{"compound": "near-interface O vacancy in SiO2/Ge(001)", "system": "0.5 Å into the amorphous SiO2 from interface 1, total charge 0, reaction: Si-Ge + H2O → Si-OH + H-Ge", "method": "r²SCAN", "remark": "one path at one site in one model; may include a change elsewhere in the stack; more than one step, with one saddle converged; only H's modes are counted, with one too many at the saddle; not checked against measurements", "zero-point correction to the forward barrier (with hydrogen) [eV]": -0.085, "zero-point correction to the forward barrier (with deuterium) [eV]": -0.060, "zero-point correction to the reverse barrier (with hydrogen) [eV]": 0.017, "zero-point correction to the reverse barrier (with deuterium) [eV]": 0.012, "zero-point correction to the reaction energy (with hydrogen) [eV]": -0.101, "zero-point correction to the reaction energy (with deuterium) [eV]": -0.072}